Formula  Space group  Case  Functional  Remark  Result
CsInBr$_3$  P$\bar{1}$  -  MS1  -  electron effective mass m* 1.13 mₑ
YCoAl$_5$  P4/mmm  neutral yttrium vacancy ($\mathrm{V_{Y}}$), 28 atoms per supercell  OFR2  -  density of electronic states g(E) within roughly 0.4 eV on either side of the Fermi level 0.370 states/eV per atom
HfAsO4F  C2/m  Se substituting for O (site 1 of 3), 1 in 16  TM  doubtful: it includes the strain energy of another functional's geometry  substitution energy 3.15 eV
TaNiP  Pnma  (010) surface, 5.3 Å film  TM  -  work function φ 4.58 eV